{"formula": "CoPt4", "sg": "No. 139", "case": "(001) face, Pt-terminated, with Pt and Co beneath", "xc": "r2SCAN meta-GGA", "specific surface energy [J m-2]": 2.01}
{"formula": "CaPb3", "sg": "Pm-3m", "case": "(111) surface, ending in CaPb3 over CaPb3", "xc": "r2SCAN meta-GGA", "work function Φ [eV]": 3.57}
{"formula": "MgFeSi2O6", "sg": "No. 15", "case": "(001) face, O-terminated, with O, O and Si beneath, from the bulk band edges", "xc": "r2SCAN+U", "ionization energy [eV]": 5.16}
{"formula": "MgCd2Te3", "sg": "No. 9", "case": "vacancy on the Te sublattice (V(Te)), site 4a at 0.37 0.08 0.12", "xc": "DD-RSH-CAM", "remark": "further charges may be stable", "(2+/0) thermodynamic transition level above the valence band edge [eV]": 1.40, "(2+/0) thermodynamic transition level below the conduction band edge [eV]": 1.24, "(0/2-) thermodynamic transition level above the valence band edge [eV]": 2.24, "(0/2-) thermodynamic transition level below the conduction band edge [eV]": 0.39}